Computed values

* As3 Be2 P1 Sn2 (C2), (001)-plane biaxial strain: +3%: DSH calculated E_gap 1.34 eV
* Zr5Cr (P4/mmm): AM05 DOS within ~0.2 eV of EF 1.460 states/eV per atom, spin polarisation of the electronic states near the Fermi level -23.56 %, highest spin magnetic moment among all atomic sites 2.035 Bohr magnetons
* Pd2AuSn2 (P3m1): r²SCAN average volume per atom 19.5 A^3/atom
* MgAgZn2 (P4/mmm): r²SCAN (remark: without LO-TO splitting) highest-frequency Γ mode without LO–TO splitting 259 cm⁻¹
* CrCo5 (P-62m), on the lattice of CrIr5: GGA-PBEsol (remark: doubtful) lowest zone-centre optic mode frequency (negative when imaginary) 90.50 cm⁻¹
* Al1 Co1 H2 O4 (Cm): vdW-DF-cx average volume per atom 7.8 A^3/atom
* Mg2ZnAs2 (P3m1): HSE12s calculated minimum direct band gap 1.526 eV
* Fe2PbO4 (Fd-3m): SevenNet-0 (machine-learned potential) (remark: not the ground state) K0 102 GPa
* Li2 Lu3 Na1 S6 (C2/m): r2SCAN+D4 formation energy per atom -2.17 eV per atom
* YRh4CuGa2 (P4/mmm): MS0 (remark: doubtful: it includes the strain energy of another functional's geometry) formation energy per atom -0.62 eV per atom
* Al1 Co1 Mn2 (F4̄3m), (110)-plane biaxial strain: -1.5%: r²SCAN (remark: doubtful: the run may have ended in a false, metastable or unconverged electronic or spin state) highest spin magnetic moment among all atomic sites 3.642 Bohr magnetons
* MgZn2S3 (P31m): r²SCAN calculated minimum direct band gap 3.010 eV
* Mg6Tl2N (Fm-3m): r²SCAN formation energy per atom -0.27 eV per atom
* Ba2 O6 Sn1 Zr1 (Fm3̄m): DFT-LDA formation energy per atom -3.16 eV per atom
* Y4Au3Zn (P4/mmm): r²SCAN a 3.591 Å, c-axis length 14.22 Å, theoretical density 9.164 g/cm³, average nearest-neighbor distance ⟨dNN⟩ 3.089 Å
* Ca1 O8 Pd1 V2 (P3̄): PET-MAD-S 1.6 (machine-learned potential) C44 53.10 GPa, VRH Poisson's ratio 0.214, polycrystalline longitudinal sound velocity 4.823 km s⁻¹, isotropic aggregate VS 2.907 km s⁻¹, ΘD (elastic) 404.4 K
* InGeTe2 (R-3m), +1% uniaxial strain along [1-100], other dimensions held: r2SCAN+SOC DOS within ~0.2 eV of EF 0.394 states/eV per atom, average vF 7.539 10⁵ m/s, strain-induced change in total energy 0.680 meV per atom, uniaxial stress σ (positive in tension) 0.743 GPa
* Ge2 S2 Se1 Sn2 Te1 (Pm): r²SCAN (remark: doubtful: it includes the strain energy of another functional's geometry) excess enthalpy over a mechanical mixture of Pmn21 SnGeSSe and Pmn21 SnGeSTe 4.070 meV per atom
* Mg1 O8 S2 Sr1 (P3̄m1): MACE-MPA-0 (machine-learned potential) K0 52 GPa
* Sc2CF2 (P-3m1): HSE calculated minimum direct band gap 2.422 eV
* Ge2 W1 (I4/mmm), +0.5% [110] uniaxial strain: GGA-PBEsol DOS within ~0.2 eV of EF 0.283 states/eV per atom, average vF 4.544 10⁵ m/s, strain-induced change in total energy 0.444 meV per atom, uniaxial stress σ (positive in tension) 1.954 GPa
* GaAlN2 (I-42d): r²SCAN theoretical density 4.747 g/cm³, average nearest-neighbor distance ⟨dNN⟩ 1.904 Å, a 4.434 Å, c-axis length 8.877 Å, shortest interatomic distance involving Ga 1.956 Å
* La2ScSnN (P4/mmm): GGA-PBEsol isotropic shear modulus μ (Hill approximation) 43.20 GPa, polycrystalline Young's modulus (Hill) 110.8 GPa, C11 154.2 GPa, C12 26.31 GPa, C13 61.75 GPa, C33 161.7 GPa
* F6 Hg1 Na1 Rb1 (P312): HSE DOS within ~0.2 eV of EF 1.189 states/eV per atom